Simulation summary

CoMgO₆Sr₃ (C2/c, No. 15)
functional: r2SCAN+U
vibrational free energy (50 K): 59 meV/atom
vibrational free energy (100 K): 57 meV/atom
vibrational free energy (200 K): 48 meV/atom
vibrational free energy (298 K): 31 meV/atom
vibrational free energy (600 K): -60 meV/atom
vibrational free energy (1000 K): -236 meV/atom

bowieite (Rh₂S₃), 3d5/2 core orbital of rhodium
functional: HSE06
binding energy from the valence band top: 306.24 eV

F₆HfNi (R3̄, No. 148)
functional: r2SCAN+U
remark: without LO-TO splitting
highest zone-center phonon frequency: 655 cm-1

Ag₄BaCa (P6/mmm, No. 191)
functional: r²SCAN
phonon-limited resistivity at 300 K: 14.0 μΩ cm